First-principles data

formula, system, theory, remark, harmonic normal-mode frequency [1/cm]
amorphous SiO₂ slab bearing 4.1 OH per square nanometer of surface, "band of the O-H stretch of hydrogen-bonded OH bonded to Hf and Si (one mode per cell) at the reacting site before the step O-H* + O-Hf(OH)3* → (O)2Hf(OH)2* + H2O (earlier: HfCl4 binds at O-H and loses Cl as HCl, then H2O replaces the grafted group's Cl with OH, releasing HCl (three times)), cell covering 1.5 square nanometres", GGA-PBEsol, "such values missed their lab check in r2SCAN+rVV10; one small patch, and a learned potential made the glass", 3289